DFT results

Crystal	Symmetry	Method	Result
MnPd2Pt	P4/mmm	revTPSS	density of states within about 0.2 eV of the Fermi level 0.948 states/eV per atom; mean Fermi velocity 3.499 10⁵ m/s; spin polarisation near the Fermi level 2.09 %; largest spin moment on one atom 3.796 μB
ordered GaAs0.2Sb0.8	Imm2	PET-OMAD-S+D3(BJ) (machine-learned potential)	bulk modulus 56 GPa
PbPtWO6	P312	PBEsol	elastic Debye temperature 290.5 K
Zn3WN4	I-42m	HISS	volume 12.1 Å³/atom